decomposition of adsorbed Si3H8 to adsorbed SiH3SiHSiH3 and adsorbed H on silicon-terminated C54 TiSi2(111) with 10.3 preadsorbed chlorine atoms per square nanometer, periodic surface cell of 1.36 square nanometres / r2SCAN+rVV10//rev-vdW-DF2 (remark: the same calculation in rev-vdW-DF2 missed its lab check on clean surfaces' barriers; the layer has a lower arrangement that the search missed; the surface itself rearranges; counts from the reactant's rearranged layer; the top may be too high, as its layer is in a higher form than the reactant's; may include a further rebuilding of the surface) / energy of the transition state relative to the gas-phase reactant: 1.89 eV
freestanding (011)-oriented ZrO2 thin film 8 cation layers thick, cut from the ferroelectric orthorhombic Pca2_1 phase, polar axis [001], HCl-covered surfaces (3 HCl/38 Å² each) / r2SCAN+rVV10 (remark: not checked against measurements; it may have no barrier to the lower form; only metastable) / mean Bader charge of OH bound to 3 cations (at the polarization's negative face): -0.70 e
(2×1)-reconstructed Si(001) slab with the remaining surface sites capped by H atoms, reaction B(CH3)3(g) → B(CH3)2* + CH3* (dissociative adsorption) at the two atoms of one dimer (bare Si and bare Si), computational cell spanning 2.36 nm^2 / r2SCAN+rVV10 / length of the new B-Si bond in the product: 2.03 Å / length of the new C-Si bond in the product: 1.89 Å
underdense amorphous InGaZnO4 of density 4.75 g/cm³, In atom (neighbours O at 2.04, 2.09 and 2.18 Å; nearest metal Zn at 2.77 Å; 3.41 Å from the defect) with the most spin in its sphere at an O vacancy holding one H (charge 0; as H on metal; the missing O was bonded to 2 In and 1 Ga; nearest metals Ga at 1.7 Å, In at 1.9 Å, Ga at 3.3 Å, In at 3.4 Å and Zn at 3.7 Å) / HSE06 on r2SCAN geometries (remark: a learned potential made the glass; this form is never the stable one in HSE06) / net s spin on the atom (in its PAW sphere): 0.235 electrons / net p spin on the atom (in its PAW sphere): 0.102 electrons / net d spin on the atom (in its PAW sphere): 0.000 electrons
substitutional S at the Si site 3.0 Å below the Co/Si-terminated CoSi(100) surface / rev-vdW-DF2 / height of S above the clean surface's top atoms: -2.93 Å / displacement of S from the lattice site: 0.06 Å / distance from S to the nearest Co: 2.20 Å / Bader charge of S: -0.57 e / largest displacement of a host atom: 0.18 Å
O GB diffusion in fcc Rh (along the Σ3(111)[1-10] STGB) / RPBE (remark: the same calculation in r2SCAN missed its lab check) / migration barrier of the interstitial O (along [1-10]): 1.24 eV / migration barrier of the interstitial O (along [11-2]): 1.24 eV
P_N defect in a freestanding h-BN monolayer / dielectric-dependent range-separated hybrid r2SCAN (remark: the electrons may not be bound; the conduction band edge is a weakly bound state; such values missed their lab check) / transition level below conduction band (0/-1): 0.44 eV
clean GaN(10-10), recoil ejection of N from the surface, kick 50° from the outward normal at a random open azimuth to the N atom, which has 3 N-Ga bonds to the surface and is outermost, 0.99 nm² cell at 0 K, one trajectory after a recoil of 8.592 eV / r2SCAN molecular dynamics / magnetic moment within the N's atomic spheres (at 7.93 fs): 0.00 μB / magnetic moment within the N's atomic spheres (at 15.35 fs): 0.00 μB / magnetic moment within the N's atomic spheres (at 25.76 fs): 1.30 μB / magnetic moment within the N's atomic spheres (at 36.53 fs): 1.56 μB / magnetic moment within the N's atomic spheres (at 52 fs): 1.74 μB / magnetic moment within the N's atomic spheres (at 69.11 fs): 1.86 μB
substitutional Ta on the Ni site at the Σ3 (112)[1-10] symmetric tilt grain boundary of CsCl-type NiAl, 1 solute atom per 0.80 nm² / RPBE (remark: not checked against measurements) / segregation energy from a substitutional site in bulk NiAl (negative if bound) (most stable site): -0.82 eV
SiO2 in P3121, α-quartz structure, in shear on (11-20) along [0001], other stresses relaxed / r²SCAN (remark: the indices depend on the axes' setting, which may be turned 180° about c from the usual one) / strain normal to the plane (at 10.5% shear strain): 2.9 %
Si0.5Ge0.5(100)-(2×1), with one H on each dimer atom, F atom (bonded to Si of the surface; one of 2 alike) of reacted SF6 (split into F4S (with no bond to the surface) and 2 × F (on Si)), coverage 0.82 per nm² / PBEsol ΔSCF on r2SCAN+rVV10 geometries (remark: its lab check passed, but had no case like this; one random arrangement of the alloy; other products may be lower) / core-level F 1s binding energy (from the vacuum level of the adsorbate-free surface, calibrated to one measured line): 690.49 eV
Pt_6 on single-layer WSe2, most stable cluster geometry obtained, surface reaction not included / rev-vdW-DF2 (remark: the same calculation in r2SCAN+rVV10 missed its lab check; the program warned about an electronic state) / binding energy per atom against isolated adatoms (positive if bound): 1.25 eV / energy to detach one atom as an isolated adatom: 1.87 eV / energy per atom relative to the bulk metal: 1.98 eV / binding energy per atom against free atoms (positive if bound): 3.92 eV / energy to split into adsorbed clusters of 4 and 2 atoms: 2.79 eV / energy to split into adsorbed clusters of 3 and 3 atoms: 2.88 eV
breakup of the free negative ion CHCl⁻ into CCl and H⁻ fragments / ωB97M-V//ωB97X-D3(BJ) (remark: not checked against measurements) / dissociation energy at 0 K: 3.78 eV
Mo3Al intermetallic in #223, Cu at the Mo position (CuMo) / GGA-PBEsol (remark: not checked against measurements) / formation energy relative to that of Cu's most stable site (extreme Mo-rich limit, where a native defect costs no energy): 2.30 eV / formation energy relative to that of Cu's most stable site (extreme Al-rich limit, where a native defect costs no energy): 0.00 eV / formation energy relative to that of Cu's most stable site (chemical potentials midway between their two extremes): 0.94 eV
gas-phase dissociative ionization e⁻ + RuMe(CO)2 → RuMe(CO) + CO⁺ + 2 e⁻ / ωB97M-V//ωB97X-D3(BJ) (remark: not checked against measurements) / thermochemical threshold energy at 0 K: 15.76 eV
cubic diamond (C), Sn–vacancy pair moving on the C sublattice, path: the lowest for long-range travel, charge -2 / HSE (remark: depends on the cell's size; the same calculation in r2SCAN missed its lab check) / lowest principal value of the saddle's elastic dipole less the ground state's orientation average (positive if it expands the crystal): -28.9 eV / middle principal value of the saddle's elastic dipole less the ground state's orientation average (positive if it expands the crystal): 29.5 eV / highest principal value of the saddle's elastic dipole less the ground state's orientation average (positive if it expands the crystal): 49.9 eV
pristine Ru(10-10), MoO2Cl2 adsorbed, 0.92 nm² periodic slab model / r2SCAN+rVV10 (remark: r2SCAN+rVV10's magnetism here may be an artefact) / shortest distance from the molecule's Mo to the surface's Ru: 2.55 Å / shortest distance from the molecule's O to the surface's Ru: 1.99 Å / shortest distance from the molecule's Cl to the surface's Ru: 2.49 Å / elongation of the molecule's most stretched Mo-Cl bond on adsorption: 15 % / net Bader charge of the adsorbed molecule: -1.48 e
Ta in #229, self-supporting film (orientation (100), thickness 0.5 nm), 3 ML, T = 300 K, I ∥ [001] / PBEsol on rescaled r2SCAN geometries (remark: not checked against measurements) / ballistic conductance per width (Fermi level shifted by -0.2 eV): 8.58 G₀/nm / ballistic conductance per width (Fermi level shifted by -0.1 eV): 8.11 G₀/nm / ballistic conductance per width (Fermi level shifted by +0.1 eV): 5.72 G₀/nm / ballistic conductance per width (Fermi level shifted by +0.2 eV): 4.18 G₀/nm
B-Ta2O5 in C2/c, Pb on Ta's site, with the pure elements as reservoirs / rev-vdW-DF2 with HSE06 band edges (remark: not checked against measurements) / formation energy with Fermi level in mid gap: 8.08 eV / most stable charge with Fermi level in mid gap: -1 e
reactant complex of the gas-phase reaction Hf(CH3)2Cp2 + Si(OH)2(OSiH3)2 → Hf(OSi(OH)(OSiH3)2)(CH3)Cp2 + CH4, singlet; second reactant: a molecular model of a geminal silanol; surface modeled: silica / ωB97X-D3(BJ) / Hf-C distance (bond that the reaction breaks): 2.27 Å / Hf-C Mayer bond order (bond that the reaction breaks): 1.01 / H-O distance (bond that the reaction breaks): 0.97 Å / H-O Mayer bond order (bond that the reaction breaks): 0.88 / Hf-O distance (bond that the reaction forms): 4.10 Å / Hf-O Mayer bond order (bond that the reaction forms): 0.00
a-In–Ga–Zn–O with cation ratio In:Ga:Zn = 4:1:1, O atom (bonded to 2 In and 1 Ga at 1.86 to 2.14 Å), defect-free, melt-quenched sample 4 / HSE06 on r2SCAN geometries (remark: such values missed their lab check; a learned potential made the glass) / quadrupole coupling C_Q of ¹⁷O: 5.63 MHz
vacancy-compensated Sc-doped Hf0.25Zr0.75O2 (monoclinic, P21/c) with 6.25% Sc on cation sites and 1.56% vacancies on O sites, zero external stress, random alloy modelled by one Zr23Hf7Sc2O63 SQS / GGA-PBEsol (remark: not checked against measurements) / mean optical permittivity: 5.17
lead zirconium titanium oxide Pb2ZrTiO6 in #160, Na interstitial (Na_i) / DD-RSH-CAM (remark: a lower state may be missing; this method missed its lab check on levels) / zero phonon line (hole capture at charge 0): 3.11 eV / relaxation energy (hole capture at charge 0): 1.04 eV / mean phonon energy (hole capture at charge 0): 80 meV / classical barrier to nonradiative capture (hole capture at charge 0): 1.03 eV / emission peak if radiative (hole capture at charge 0): 2.07 eV / emission width at 300 K (hole capture at charge 0): 0.71 eV
Si-terminated C11b MoSi2(001) with a flat, clean surface, cut with its top layer 1.33 Å above the next (Si) layer, primitive surface cell / r2SCAN + Boltzmann transport (remark: this method missed its lab check on pure metals) / diffuseness 1 - p of electron scattering (share of drift momentum lost, 0 if specular): 0.005 / added resistivity times thickness per surface of a thick film: 0.29 μΩ cm nm / diffuseness 1 - p of electron scattering (share of drift momentum lost, 0 if specular) (before relaxation): 0.005 / added resistivity times thickness per surface of a thick film (if it were fully diffuse): 62.46 μΩ cm nm
one W atom on free-standing graphene with a divacancy / rev-vdW-DF2 on r2SCAN+rVV10 geometries (remark: not checked against measurements; assumes that the spin changes freely; leaving the opening costs more) / barrier to pass through the sheet from where it lands: 1.79 eV
SnO2(110) (rutile, fluorinated, initial terminal F: 4.7 nm⁻², initial bridging F: 4.7 nm⁻², HF adsorbed: 6.2 nm⁻²), in-plane supercell area: 1.29 nm2 / RPBE//r2SCAN+rVV10 (remark: a rebuilt layer, which a real surface needn't reach; sensitive to the slab's thickness) / shift of the vacuum level from the unmodified surface (against the potential deep in the slab): -1.31 eV
Ga-Zn-O in the amorphous phase (Ga:Zn at. ratio 1:5), O atom (bonded to 4 Zn; to 5 Zn without the defect; 3.42 Å from the defect) at an O vacancy (charge 0; the missing O was bonded to 1 Ga and 2 Zn; nearest metals Ga at 1.6 Å, Zn at 1.6 Å, Zn at 1.7 Å, Zn at 3.2 Å and Ga at 3.3 Å) / r²SCAN (remark: such values missed their lab check; a learned potential made the glass) / quadrupole coupling C_Q of ¹⁷O: -1.84 MHz / field-gradient asymmetry η: 0.66
HfO2(001) (monoclinic, clean surface), ordered monolayer of the thiol C11H24OS (R-SH → RS* + H*, R = 11-hydroxyundecyl, H* on a surface anion), 3.79 × 10¹⁴ molecules/cm², 1 per cell / r2SCAN+rVV10 on rev-vdW-DF2 geometries (remark: this kind of calculation missed its lab check; such changes were mostly too negative) / change in work function on coating (the step in the vacuum level, with no band bending): -0.96 eV
Ir in Fm-3m, free-standing 0.68 nm thick (110) film, 5 atomic layers, 300 K, current along [1-10] / PBEsol + non-self-consistent spin-orbit coupling on rescaled r2SCAN geometries (remark: not checked against measurements; functionals differ widely on its moments) / ballistic conductance per width: 11.9 G₀/nm / ballistic conductance per cross-sectional area: 1.36 ×10¹⁵ S/m² / ratio to the bulk's ballistic conductance per area: 0.699 / ratio to the bulk's conductivity (at the same constant relaxation time): 0.424
clean TiN(100) surface, reaction MoCl5 → MoCl4* + Cl* at a full inhibitor layer of butylphosphonic acid (bound by BuPO3H2 → PC4H10O3* + ½ H2; 5.6 per nm²), 1.78 nm² periodic slab model / optB88-vdW//r2SCAN+rVV10 (remark: not checked against measurements; a surface atom is drawn up, over an unknown barrier; from a constrained structure, not a true saddle) / transition-state energy (relative to the separated reactants): 4.86 eV / shift of the transition-state energy by the inhibitor (inhibited less uninhibited surface, each at its best site): 9.93 eV
the gas-phase reaction Fe(C2Me2)(CO)4 → Fe(CO)4 + butyne, C2Me2: 2-butyne, butyne: 2-butyne / r2SCAN-D4//PBE0-D3(BJ) (remark: this method missed its lab check; a ground state's spin is unsure) / bond dissociation enthalpy at 298 K: 122.6 kJ/mol
gaseous Pt(CO)2(CNMe), name: dicarbonyl(methyl isocyanide)platinum / binary-encounter-Bethe (BEB) theory on Hartree-Fock orbitals with an ωB97M-V threshold (remark: not checked against measurements; Hartree-Fock's electronic state may differ from DFT's) / total electron-impact ionization cross section at 70 eV: 17.4 Å² / total electron-impact ionization cross section at 100 eV: 17.4 Å² / total electron-impact ionization cross section at 200 eV: 14.5 Å² / total electron-impact ionization cross section at 500 eV: 8.81 Å² / total electron-impact ionization cross section at 1000 eV: 5.43 Å²